Task: estimate the PBEsol result for Cu2MnSiS3Se (No. 8) (on the lattice of Cu2CdSiS3Se).
Answer: magnetic moment per atom 0.62 Bohr magnetons per atom

Q: What does PBEsol give for a free-standing 2D crystal of Sn3S4Se2 (remark: doubtful)?
A: The electron effective mass m* is 0.35 m_0.